1. CoFe2Ni2Pt3 (Pmmm), Co_Pt^{×} defect (next to 4 Fe, 4 Ni and 4 Pt), 32-atom supercell: r2SCAN meta-GGA mean density of states in a window of roughly ±0.4 eV centred on E_F 0.468 states/eV per atom, spin polarization near E_F -44.06 %, net magnetic moment of the simulation cell (spin only) 45.91 Bohr magnetons, largest on-site spin moment 3.349 Bohr magnetons
2. ordered Sn0.4Ge0.6 (Cm): DFT (PBEsol) mean density of states in a window of roughly ±0.4 eV centred on E_F 0.076 states/eV per atom
3. AgPd2Zn (P4/mmm), V_Ag^{×} defect, 32-atom supercell: AM05 mean density of states in a window of roughly ±0.4 eV centred on E_F 0.258 states/eV per atom
4. O6ScSr2Zr (C2/m), F_O defect (3-fold site), on 1 of 18 sublattice sites: DFT-LDA mean density of states in a window of roughly ±0.4 eV centred on E_F 0.716 states/eV per atom